Simulation summary

β-ZrF4(-111), top Zr atom (originally bonded to 6 F) carrying 2 Cl (the surface has 2 F fewer), 1.80 nm² cell
functional: r²SCAN+rVV10
Zr Bader charge: 2.73 e
combined Bader charge of the ligands: -1.19 e
outward displacement of the Zr atom: 0.11 Å
length of the shortest bond between Zr and a surface atom: 2.06 Å
remaining back-bond count of the Zr atom to the surface: 4

β-ZrF4(100), top Zr atom (originally bonded to 6 F) carrying 3 CH3 (the surface has 3 F fewer), 1.54 nm² cell
functional: r²SCAN+rVV10
Zr Bader charge: 2.55 e
combined Bader charge of the ligands: -1.52 e
outward displacement of the Zr atom: 0.16 Å
length of the shortest bond between Zr and a surface atom: 2.12 Å
remaining back-bond count of the Zr atom to the surface: 4

fluorinated monoclinic ZrO2(-111), with 18.0 F per nm², top Zr atom (originally bonded to already come out onto the surface, 6.4 Å from its site, and has 6 F) carrying 4 I (the surface has 4 F fewer), in a rebuilt form of the surface, 1.33 nm² cell
functional: r²SCAN+rVV10
remark: a state may be metastable; includes a rearrangement of the surface; the surface has many rebuilt forms, and lower ones may exist; the surface is metastable, as it has a lower form
Zr Bader charge: 2.21 e
combined Bader charge of the ligands: -1.94 e
outward displacement of the Zr atom: 0.40 Å
length of the shortest bond between Zr and a surface atom: 2.17 Å
remaining back-bond count of the Zr atom to the surface: 2